Computed values

formula, case, functional, remark, "O 1s binding energy (referenced to the vacuum level of the adsorbate-free surface, calibrated to one measured line) [eV]", ΔEB(O 1s) relative to the substrate line [eV]
"amorphous SiO2 after drying, with 1.4 free OH/nm² and exposed, strained Si centers", "O atom (bonded to C, and to Si of the surface) of intact adsorbed tBuCOOH, adsorbate coverage of 0.69 per nm²", HSE06 ΔSCF on r2SCAN+rVV10 geometries, "its lab check passed, but had no case like this; one small patch, and a learned potential made the glass; the surface is metastable, as it has a lower form; at best metastable, as a reacted form is lower", 539.75, 1.59
hydroxylated monoclinic HfO2 (-111) facet with 2.3 terminal OH and 2.3 μ-OH groups per nm², "surface O atom (bonded to 2 Hf, and to Hf of the adsorbate; 0.6 Å below the adsorbate-free surface's top heavy atom) beside the adsorbed product of the step O-H* + HfCl4 → O-HfCl3* + HCl, adsorbate coverage of 0.76 per nm²", PBEsol ΔSCF on r2SCAN+rVV10 geometries, "its lab check passed, but had no case like this; the product may have lower forms", 535.19, -0.16